At the HSE06 level, Y_Hf–F_O in o-HfO2 (Pca21, no. 29) (charge +1, spin 1/2, on the O site with 3 Hf at a mean 2.10 Å, about C1 symmetry, nucleus: F with 2 Hf at 2.18 to 2.23 Å, 1 Y at 2.20 Å and 1 O at 2.40 Å, part of the defect, 3.16 Å from the atom with the most spin) (remark: the electron may be partly the host's own) shows a N↑ − N↓ in the atom's Voronoi cell of -0.001 electrons.

At the HSE06 level, Vac_Si–S_C in 4H-CSi (4H polytype, charge 0, spin 1, on the hexagonal site of C and the hexagonal site of Si, about Cs symmetry, nucleus: Si with 4 C at 1.82 to 1.92 Å, 3.69 Å from the atom with the most spin, mean of 2 alike) shows a N↑ − N↓ in the atom's Voronoi cell of 0.007 electrons, a s-projected spin magnetization within the atom's PAW sphere of -0.003 electrons, a p-orbital spin population in the atom's PAW sphere of -0.004 electrons and an integrated d spin density inside the atomic PAW sphere of 0.009 electrons.